compound & case & functional & remark & result \\
\hline
rearranged F-bearing amorphous HfO$_2$ surface at an adsorbed HF coverage of 6.7 nm⁻² & reaction HF(g) → HF(surface, split or whole), 1.20 nm² cell & rev-vdW-DF2//r²SCAN+rVV10 & not checked against measurements; a rebuilt layer, which a real surface needn't reach; one patch of a glass that a learned potential made & coverage-averaged reaction energy, 0 → this coverage -1.12 eV; mean reaction energy between 5.0 nm⁻² and this coverage -1.04 eV \\
initially clean Al(100) after adsorption of 0.8 Cl atoms per nm² & reaction HCl(g) → Cl(surface) + 1/2 H2(g), 1.27 nm² cell & rev-vdW-DF2//r²SCAN+rVV10 & r2SCAN+rVV10 missed its lab check & coverage-averaged reaction energy, 0 → this coverage -1.21 eV \\
rearranged form of amorphous InGaZnO4 with OH, after adsorbing 0.9 HCl per nm² & reaction HCl(g) → HCl(surface, split or whole), 1.16 nm² cell & HSE06//r²SCAN+rVV10 & not checked against measurements; a rebuilt layer, which a real surface needn't reach; one patch of a glass that a learned potential made & coverage-averaged reaction energy, 0 → this coverage -1.75 eV \\
Si(111), each top Si atom capped by one Cl, after adsorption of 6.9 Cl nm⁻² & reaction 1/2 Cl2(g) → Cl(surface), 1.15 nm² cell & (RPA+rSE)@PBEsol//r²SCAN+rVV10 & r2SCAN+rVV10 missed its lab check on metals; a rebuilt layer, which a real surface needn't reach & coverage-averaged reaction energy, 0 → this coverage -1.21 eV \\
initially clean Mo(100) after adsorption of 1.3 F atoms per nm² & reaction 1/2 F2(g) → F(surface), 0.79 nm² cell & RPBE//r²SCAN+rVV10 & r2SCAN+rVV10 missed its lab check; a rebuilt layer, which a real surface needn't reach; r2SCAN+rVV10's magnetism here may be an artefact & coverage-averaged reaction energy, 0 → this coverage -4.08 eV \\
H-decorated MoS$_2$ single layer, 1.4 H adatoms per nm² & reaction 1/2 H2(g) → H(surface), 1.40 nm² cell & r²SCAN+rVV10 & not checked against measurements & coverage-averaged reaction energy, 0 → this coverage 1.49 eV \\
initially clean α-MoO$_3$(010) surface after adsorption of 10.8 HF molecules per nm² & reaction HF(g) → HF(surface, split or whole), 1.29 nm² cell & RPA@PBEsol//r²SCAN+rVV10 & not checked against measurements; a rebuilt layer, which a real surface needn't reach; the slab may be too thin & coverage-averaged reaction energy, 0 → this coverage -0.24 eV \\
TiN(111), with a full layer of O in the places of the next N, after adsorbing 3.2 Cl per nm² & reaction HCl(g) → Cl(surface) + 1/2 H2(g), 0.93 nm² cell & RPBE//r²SCAN+rVV10 & not checked against measurements; a rebuilt layer, which a real surface needn't reach & coverage-averaged reaction energy, 0 → this coverage -1.16 eV \\